First-principles data

Task: estimate the rev-vdW-DF2 result for cyclo-C(CHCH2)CHCHCHCH adsorbed on Ir(211).
Answer: shortest C–Ir bond length between adsorbate and surface 2.15 Å and d_max(C-C) within the adsorbate 1.50 Å